DFT results

B2 NiTi
functional: DFT (PBEsol)
length of lattice vector a: 2.970 Å
ρ_calc: 6.758 g/cc
average nearest-neighbor distance ⟨dNN⟩: 2.572 Å
experimental value: a = 3.01 Å (CsCl type), density = 6.45 g/cm³ (austenite)

HfS2, sheet
functional: DFT (PBEsol)
IP: 6.43 eV